With PBE0-D3(BJ)/SMD//B3LYP-D4 with no outer waters and a literature proton hydration energy, we obtain for the aqueous acid–base equilibrium [RuO3(OH)(H2O)] ⇌ [RuO4]⁻ + H⁺ + H2O (remark: the same calculation in ωB97M-V/SMD missed its lab check; the method's mean absolute error on like measurements is 4.1 log units) a pKa (25 °C) of -4.2.

With ωB97M-V/SMD//B3LYP-D4 with 12 explicit outer waters plus a DLPNO-CCSD(T) correction found without them, we obtain for the aqueous-phase conversion of [TaO(OH)4(H2O)]⁻ to [TaO(OH)5]²⁻ with release of H⁺ (remark: the same calculation in ωB97M-V/SMD missed its lab check; the method's mean absolute error on like measurements is 1.9 log units) a pKa (25 °C) of 9.9.